Computed values

| Crystal | Space group | System | Functional | Result |
|---|---|---|---|---|
| LaBO3 | Pnma | temperature: 600, carriers: electrons, doping: 19 | AMSET, without screening, in r2SCAN with spin-orbit coupling | AMSET-calculated electron mobility μ$_e$ at 600 K 0.0 cm2/V·s; S (AMSET, n$_e$ = 10¹⁹ cm⁻³, T = 600 K) -655 uV/K; n-type PF_max at 600 K calculated with AMSET 0.3 μW/(cm K²) |
| CsAg(SeO$_4$)$_2$ | C2/m | - | AMSET without the carriers' screening of phonons (r2SCAN's bands fitted to HSE06's, with spin-orbit coupling) | AMSET-calculated electron mobility μ$_e$ at 600 K 1 cm2/V·s; n-type PF_max at 600 K calculated with AMSET 3.5 μW/(cm K²); S (AMSET, n$_e$ = 10¹⁹ cm⁻³, T = 600 K) -578 uV/K; maximum n-type thermoelectric figure of merit at 600 K for an assumed κ$_L$ 0.19; AMSET electron mobility along the second-best axis at 600 K 0.0 cm2/V·s; polar optical phonon scattering rate of electrons in the pure crystal at 600 K 1043.8 per ps |
| Bi$_2$AsS$_2$ | C2/m | temperature: 600, carriers: electrons, doping: 19 | AMSET, without screening, in r2SCAN with spin-orbit coupling | AMSET-calculated electron mobility μ$_e$ at 600 K 34 cm2/V·s; S (AMSET, n$_e$ = 10¹⁹ cm⁻³, T = 600 K) -77 uV/K; n-type PF_max at 600 K calculated with AMSET 13.1 μW/(cm K²) |
| MgZn$_4$Te$_5$ | P3m1 | - | AMSET without the carriers' screening of phonons (r2SCAN's bands fitted to HSE06's, with spin-orbit coupling) | AMSET-calculated electron mobility μ$_e$ at 600 K 199 cm2/V·s; n-type PF_max at 600 K calculated with AMSET 6.0 μW/(cm K²); S (AMSET, n$_e$ = 10¹⁹ cm⁻³, T = 600 K) -170 uV/K; maximum n-type thermoelectric figure of merit at 600 K for an assumed κ$_L$ 0.26; AMSET electron mobility along the second-best axis at 600 K 228 cm2/V·s; polar optical phonon scattering rate of electrons in the pure crystal at 600 K 48.5 per ps |